| Formula | Case | Functional | Remark | Result |
|---|---|---|---|---|
| the aqueous oxidation of the Ge-Ge bond of GeH(OH)2-GeH3 (a cluster model of germanium) by H2O2 with HCl | 3 further explicit waters, etchant at 1 mol/L, its parts already together, multistep oxidation | LC-ωPBE-D3(BJ)/SMD//B3LYP-D4 | this method missed its lab check | Gibbs energy of the reactant complex relative to the separated reactants (25 °C) 8.4 kJ/mol; Gibbs energy of the first transition state relative to the separated reactants (Ge-O forms and 2 H transfers, 25 °C) 65.8 kJ/mol; Gibbs energy of the intermediate relative to the separated reactants (adduct, 25 °C) 37.1 kJ/mol; Gibbs energy of the second transition state relative to the separated reactants (Ge-O forms, Ge-Ge breaks, O-O breaks and H transfer, 25 °C) 168.1 kJ/mol; Gibbs energy of the product complex relative to the separated reactants (25 °C) -373.4 kJ/mol |
| NH3-assisted hydrolysis of the Si–Ge bond in the SiGe cluster model Si(OH)3-GeH3 in aqueous solution | plus 3 explicit H2O, etchant conc. 1 M, proceeding associatively | PBE0-D3(BJ)/SMD//B3LYP-D4 | this method missed its lab check | Gibbs energy of the reactant complex relative to the separated reactants (25 °C) 4.8 kJ/mol; Gibbs energy of the first transition state relative to the separated reactants (Si-O forms, 25 °C) 61.7 kJ/mol; Gibbs energy of the first intermediate relative to the separated reactants (adduct, 25 °C) 52.8 kJ/mol; Gibbs energy of the second intermediate relative to the separated reactants (adduct, 25 °C) 41.5 kJ/mol; Gibbs energy of the third intermediate relative to the separated reactants (with the bond broken and a new group on the center, 25 °C) -5.1 kJ/mol; Gibbs energy of the fourth transition state relative to the separated reactants (H transfer, 25 °C) 6.8 kJ/mol |
| wet-etch step in which HF2⁻(aq) cleaves the Si-Si bond of SiF3-SiF3 (cluster model of Si) | plus 3 explicit H2O, etchant conc. 1 M, proceeding associatively | LC-ωPBE-D3(BJ)/SMD//B3LYP-D4 | this method missed its lab check | Gibbs energy of the reactant complex relative to the separated reactants (25 °C) -14.3 kJ/mol; Gibbs energy of the first intermediate relative to the separated reactants (adduct, 25 °C) -50.1 kJ/mol; Gibbs energy of the second transition state relative to the separated reactants (Si-F forms and 2 H transfers, 25 °C) -49.7 kJ/mol; Gibbs energy of the second intermediate relative to the separated reactants (adduct, 25 °C) -70.1 kJ/mol; Gibbs energy of the third transition state relative to the separated reactants (Si-Si breaks, 25 °C) -12.6 kJ/mol; Gibbs energy of the third intermediate relative to the separated reactants (with the bond broken and a new group on the center, 25 °C) -31.0 kJ/mol |
| cleavage of the Zn–S bond by HCl in water for the Zn(OH)(H2O)2-SH cluster model of ZnS | 3 extra explicit H2O, [preassociated etchant] = 1 M, via initial coordination of the entering group to the metal | ωB97M-V/C-PCM//B3LYP-D4 | this method missed its lab check; includes the metal's uptake of water; the metal may hold too few waters | Gibbs energy of the reactant complex relative to the separated reactants (25 °C) -77.3 kJ/mol; Gibbs energy of the first transition state relative to the separated reactants (Zn-Cl forms, 25 °C) -66.0 kJ/mol; Gibbs energy of the intermediate relative to the separated reactants (with the bond whole and a new group other than water on the metal, 25 °C) -94.2 kJ/mol; Gibbs energy of the second transition state relative to the separated reactants (Zn-S breaks, 25 °C) -35.2 kJ/mol; Gibbs energy of the product complex relative to the separated reactants (25 °C) -43.4 kJ/mol |
| the aqueous cleavage of the Si-N bond of SiF3-N(SiH3)2 (a cluster model of silicon nitride) by water (helped by acetic acid) | 3 further explicit waters, etchant at 1 mol/L, associative path | LC-ωPBE-D3(BJ)/SMD//B3LYP-D4 | this method missed its lab check | Gibbs energy of the reactant complex relative to the separated reactants (25 °C) 30.2 kJ/mol; Gibbs energy of the first transition state relative to the separated reactants (Si-O forms, 25 °C) 39.0 kJ/mol; Gibbs energy of the first intermediate relative to the separated reactants (adduct, 25 °C) 2.2 kJ/mol; Gibbs energy of the second intermediate relative to the separated reactants (adduct, 25 °C) 2.7 kJ/mol; Gibbs energy of the third transition state relative to the separated reactants (H transfer, 25 °C) 18.4 kJ/mol; Gibbs energy of the third intermediate relative to the separated reactants (adduct, 25 °C) 4.4 kJ/mol |
| Ge-O acid hydrolysis of GeH3-OH by H3O⁺(aq) | plus 3 explicit H2O, etchant conc. 1 M, proceeding associatively | LC-ωPBE-D3(BJ)/SMD//B3LYP-D4 | this method missed its lab check | Gibbs energy of the reactant complex relative to the separated reactants (25 °C) 22.3 kJ/mol; Gibbs energy of the first transition state relative to the separated reactants (Ge-O forms and H transfer, 25 °C) 33.6 kJ/mol; Gibbs energy of the intermediate relative to the separated reactants (adduct, 25 °C) 29.8 kJ/mol; Gibbs energy of the second transition state relative to the separated reactants (Ge-O breaks and H transfer, 25 °C) 36.2 kJ/mol; Gibbs energy of the product complex relative to the separated reactants (25 °C) 22.6 kJ/mol |
| aqueous cleavage of the Sn-O bond of Sn(CH3)(OH)2-OSn(OH)2CH3 (a cluster model of a tin-oxo resist) by oxalic acid | microsolvated by 3 extra waters, 1 mol/L etchant, metal binds the entering ligand first | ωB97M-V/SMD//B3LYP-D4 | this method missed its lab check; includes the metal's uptake of water; the metal may hold too few waters; forms with a further bridge, which can be much lower, were left out | Gibbs energy of the reactant complex relative to the separated reactants (25 °C) -39.1 kJ/mol; Gibbs energy of the first transition state relative to the separated reactants (Sn-O forms, 25 °C) -13.7 kJ/mol; Gibbs energy of the first intermediate relative to the separated reactants (with the bond whole and a new group other than water on the metal, 25 °C) -44.7 kJ/mol; Gibbs energy of the second intermediate relative to the separated reactants (with the bond whole and a new group other than water on the metal, 25 °C) -87.2 kJ/mol; Gibbs energy of the third transition state relative to the separated reactants (Sn-O breaks, 25 °C) -55.6 kJ/mol; Gibbs energy of the product complex relative to the separated reactants (25 °C) -71.1 kJ/mol |